DFT results

transition-state theory on r2SCAN+rVV10 run on SiOCH model surface of methylated a-SiO₂ (2.8 Si-CH₃/nm², 1.4 OH/nm²), reaction O-H* + GeH4 → O-GeH3* + H2, cell footprint 1.45 nm², gas pressure set to 10 Pa (remark: this method missed its lab check on sticking probabilities; one patch of a glass that a learned potential made; the slab may have a lower form) finished: kB T² d ln k/dT for the reaction from the adsorbed state at 250 °C = 1.90 eV, log₁₀ of the Arrhenius prefactor for the surface reaction starting from the adsorbed state, in s⁻¹, at 250 °C = 11.4, log10[k(250 °C)/s⁻¹] for the adsorbed precursor state reacting = -7.0, log10 of the backward rate constant (s⁻¹) at 250 °C = -9.4, log10 of the reaction probability per surface collision at 250 °C = -19.1